With r2SCAN+rVV10, we obtain for a (110) slab of AuCu3-type ThSn₃ (Pm3̄m) a vacuum work function of 4.11 eV.
Calculations on the (001) surface of RbSbBrF3 (P-1) with r2SCAN+rVV10 yield a surface energy γ of 0.26 J/m^2.
Calculations on cubic Sc₃TlB (Pm3̄m) with r²SCAN yield a density of 5.69 g cm⁻³, a formation energy ΔE_cp relative to the most competing phases of 70 meV per atom, an atomization energy per atom of 4.51 eV per atom and a density of states at the Fermi level of 0.78 per eV per atom.
Calculations on a (130) slab of orthorhombic Nb₃C (Pmmn) with r²SCAN yield a surface energy γ of 2.60 J/m^2.